DFT results

compound & space group & method & result \\
\hline
intermetallic Y5PdGa2 & Pbam, no. 55 & r²SCAN & ε2 at 3 eV excluding the intraband (Drude) term 8.4; ε2 at 5 eV excluding the intraband (Drude) term 6.9 \\
Sc5MgAu6 & Immm & r²SCAN & ε2 at 3 eV excluding the intraband (Drude) term 7.7; ε2 at 5 eV excluding the intraband (Drude) term 8.7 \\
intermetallic CaYNi2In4 & Amm2, no. 38 & r²SCAN & ε2 at 0.5 eV excluding the intraband (Drude) term 51; ε2 at 0.75 eV excluding the intraband (Drude) term 36; ε2 at 1 eV excluding the intraband (Drude) term 26; ε2 at 1.25 eV excluding the intraband (Drude) term 21; ε2 at 1.5 eV excluding the intraband (Drude) term 22; ε2 at 2 eV excluding the intraband (Drude) term 19 \\
BaNdMn2O5 & P4/mmm & r²SCAN+U & ε2 at 0.5 eV excluding the intraband (Drude) term 0.00; ε2 at 0.75 eV excluding the intraband (Drude) term 0.00; ε2 at 1 eV excluding the intraband (Drude) term 0.00; ε2 at 1.25 eV excluding the intraband (Drude) term 0.23; ε2 at 1.5 eV excluding the intraband (Drude) term 0.23; ε2 at 2 eV excluding the intraband (Drude) term 0.10 \\
MgInAs (magnesium indium arsenide) & R-3m, no. 166 & r²SCAN+rVV10 & ε2 at 0.5 eV excluding the intraband (Drude) term 0.03; ε2 at 0.75 eV excluding the intraband (Drude) term 0.05; ε2 at 1 eV excluding the intraband (Drude) term 0.87; ε2 at 1.25 eV excluding the intraband (Drude) term 9.0; ε2 at 1.5 eV excluding the intraband (Drude) term 12; ε2 at 2 eV excluding the intraband (Drude) term 21 \\
KZnIn6 & P4/mmm & r²SCAN & ε2 at 3 eV excluding the intraband (Drude) term 13; ε2 at 5 eV excluding the intraband (Drude) term 2.6 \\
BaLa3S4 & P63/mmc & r²SCAN+rVV10 & ε2 at 0.5 eV excluding the intraband (Drude) term 39; ε2 at 0.75 eV excluding the intraband (Drude) term 19; ε2 at 1 eV excluding the intraband (Drude) term 10; ε2 at 1.25 eV excluding the intraband (Drude) term 3.4; ε2 at 1.5 eV excluding the intraband (Drude) term 1.6; ε2 at 2 eV excluding the intraband (Drude) term 1.3 \\
Ba2Au4AlGe3 (barium gold aluminum germanide) & P-4m2, no. 115 & r²SCAN & ε2 at 3 eV excluding the intraband (Drude) term 11; ε2 at 5 eV excluding the intraband (Drude) term 6.6 \\
Y2Cu2Al & P4/mbm & r²SCAN & ε2 at 0.5 eV excluding the intraband (Drude) term 69; ε2 at 0.75 eV excluding the intraband (Drude) term 38; ε2 at 1 eV excluding the intraband (Drude) term 36; ε2 at 1.25 eV excluding the intraband (Drude) term 28; ε2 at 1.5 eV excluding the intraband (Drude) term 17; ε2 at 2 eV excluding the intraband (Drude) term 15 \\
intermetallic SrAg2Al2 & I4/mmm, no. 139 & r²SCAN & ε2 at 0.5 eV excluding the intraband (Drude) term 40; ε2 at 0.75 eV excluding the intraband (Drude) term 42; ε2 at 1 eV excluding the intraband (Drude) term 27; ε2 at 1.25 eV excluding the intraband (Drude) term 24; ε2 at 1.5 eV excluding the intraband (Drude) term 19; ε2 at 2 eV excluding the intraband (Drude) term 12 \\
MgIr2Si (magnesium iridium silicide) & Cmcm, no. 63 & r²SCAN & ε2 at 0.5 eV excluding the intraband (Drude) term 59; ε2 at 0.75 eV excluding the intraband (Drude) term 35; ε2 at 1 eV excluding the intraband (Drude) term 19; ε2 at 1.25 eV excluding the intraband (Drude) term 13; ε2 at 1.5 eV excluding the intraband (Drude) term 11; ε2 at 2 eV excluding the intraband (Drude) term 11 \\
intermetallic Co2Ni2Ir & C2/m, no. 12 & r²SCAN & ε2 at 3 eV excluding the intraband (Drude) term 18; ε2 at 5 eV excluding the intraband (Drude) term 5.6 \\
FeRuRh2 & P4/mmm & r²SCAN & ε2 at 0.5 eV excluding the intraband (Drude) term 113; ε2 at 0.75 eV excluding the intraband (Drude) term 111; ε2 at 1 eV excluding the intraband (Drude) term 103; ε2 at 1.25 eV excluding the intraband (Drude) term 91; ε2 at 1.5 eV excluding the intraband (Drude) term 65; ε2 at 2 eV excluding the intraband (Drude) term 43 \\
intermetallic Ba2RhIr3Sn4 & P-4m2, no. 115 & r²SCAN & ε2 at 0.5 eV excluding the intraband (Drude) term 61; ε2 at 0.75 eV excluding the intraband (Drude) term 49; ε2 at 1 eV excluding the intraband (Drude) term 43; ε2 at 1.25 eV excluding the intraband (Drude) term 31; ε2 at 1.5 eV excluding the intraband (Drude) term 19; ε2 at 2 eV excluding the intraband (Drude) term 16 \\
intermetallic MgRhIr2 & Imm2, no. 44 & r²SCAN & ε2 at 3 eV excluding the intraband (Drude) term 18; ε2 at 5 eV excluding the intraband (Drude) term 6.0 \\
Na3Tl2NbSe6 (sodium thallium niobium selenide) & C2/m, no. 12 & r²SCAN+rVV10 & ε2 at 0.5 eV excluding the intraband (Drude) term 68; ε2 at 0.75 eV excluding the intraband (Drude) term 11; ε2 at 1 eV excluding the intraband (Drude) term 5.7; ε2 at 1.25 eV excluding the intraband (Drude) term 6.2; ε2 at 1.5 eV excluding the intraband (Drude) term 5.3; ε2 at 2 eV excluding the intraband (Drude) term 5.5 \\
intermetallic CaCuZnGa2 & I-4m2, no. 119 & r²SCAN & ε2 at 0.5 eV excluding the intraband (Drude) term 41; ε2 at 0.75 eV excluding the intraband (Drude) term 25; ε2 at 1 eV excluding the intraband (Drude) term 17; ε2 at 1.25 eV excluding the intraband (Drude) term 12; ε2 at 1.5 eV excluding the intraband (Drude) term 10; ε2 at 2 eV excluding the intraband (Drude) term 12 \\
intermetallic Zr2MnAl & P4/mmm, no. 123 & r²SCAN & ε2 at 0.5 eV excluding the intraband (Drude) term 47; ε2 at 0.75 eV excluding the intraband (Drude) term 49; ε2 at 1 eV excluding the intraband (Drude) term 49; ε2 at 1.25 eV excluding the intraband (Drude) term 54; ε2 at 1.5 eV excluding the intraband (Drude) term 34; ε2 at 2 eV excluding the intraband (Drude) term 18 \\
intermetallic Y2RuGa6 & P-3m1, no. 164 & r²SCAN & ε2 at 3 eV excluding the intraband (Drude) term 21; ε2 at 5 eV excluding the intraband (Drude) term 10 \\
Mg2Au4AlSn & R-3m & r²SCAN & ε2 at 0.5 eV excluding the intraband (Drude) term 104; ε2 at 0.75 eV excluding the intraband (Drude) term 76; ε2 at 1 eV excluding the intraband (Drude) term 50; ε2 at 1.25 eV excluding the intraband (Drude) term 55; ε2 at 1.5 eV excluding the intraband (Drude) term 43; ε2 at 2 eV excluding the intraband (Drude) term 21 \\
intermetallic YVSn & P4/nmm, no. 129 & r²SCAN & ε2 at 3 eV excluding the intraband (Drude) term 13; ε2 at 5 eV excluding the intraband (Drude) term 6.1 \\
NpBi & Fm-3m & r²SCAN+rVV10 & ε2 at 0.5 eV excluding the intraband (Drude) term 18; ε2 at 0.75 eV excluding the intraband (Drude) term 13; ε2 at 1 eV excluding the intraband (Drude) term 13; ε2 at 1.25 eV excluding the intraband (Drude) term 12; ε2 at 1.5 eV excluding the intraband (Drude) term 11; ε2 at 2 eV excluding the intraband (Drude) term 11 \\
intermetallic SrIrZn2 & Cmcm, no. 63 & r²SCAN & ε2 at 3 eV excluding the intraband (Drude) term 8.5; ε2 at 5 eV excluding the intraband (Drude) term 4.1 \\
La4Mg7Ge6 (lanthanum magnesium germanide) & C2/m, no. 12 & r²SCAN & ε2 at 0.5 eV excluding the intraband (Drude) term 20; ε2 at 0.75 eV excluding the intraband (Drude) term 17; ε2 at 1 eV excluding the intraband (Drude) term 19; ε2 at 1.25 eV excluding the intraband (Drude) term 17; ε2 at 1.5 eV excluding the intraband (Drude) term 19; ε2 at 2 eV excluding the intraband (Drude) term 21 \\
Y3Mg3Au2Ga & P-62m & r²SCAN & ε2 at 3 eV excluding the intraband (Drude) term 8.2; ε2 at 5 eV excluding the intraband (Drude) term 6.7 \\
Heusler YAu2In & Fm-3m, no. 225 & r²SCAN & ε2 at 3 eV excluding the intraband (Drude) term 5.9; ε2 at 5 eV excluding the intraband (Drude) term 6.4 \\
intermetallic Sr5LaAg6 & Immm, no. 71 & r²SCAN & ε2 at 3 eV excluding the intraband (Drude) term 6.6; ε2 at 5 eV excluding the intraband (Drude) term 4.1 \\
intermetallic AgAu & Pmmn, no. 59 & r²SCAN & ε2 at 3 eV excluding the intraband (Drude) term 5.8; ε2 at 5 eV excluding the intraband (Drude) term 4.2 \\
intermetallic Mg6ZnIn5 & P2/m, no. 10 & r²SCAN & ε2 at 3 eV excluding the intraband (Drude) term 6.2; ε2 at 5 eV excluding the intraband (Drude) term 1.2 \\
intermetallic CaNbRh & P4/nmm, no. 129 & r²SCAN+rVV10 & ε2 at 3 eV excluding the intraband (Drude) term 12; ε2 at 5 eV excluding the intraband (Drude) term 8.7 \\
Mg2CrTiN4 (magnesium chromium titanium nitride) & P2/m, no. 10 & r²SCAN & ε2 at 3 eV excluding the intraband (Drude) term 11; ε2 at 5 eV excluding the intraband (Drude) term 7.3 \\
intermetallic Y2AgAu3Al4 & P-4m2, no. 115 & r²SCAN & ε2 at 0.5 eV excluding the intraband (Drude) term 57; ε2 at 0.75 eV excluding the intraband (Drude) term 31; ε2 at 1 eV excluding the intraband (Drude) term 27; ε2 at 1.25 eV excluding the intraband (Drude) term 19; ε2 at 1.5 eV excluding the intraband (Drude) term 17; ε2 at 2 eV excluding the intraband (Drude) term 9.8 \\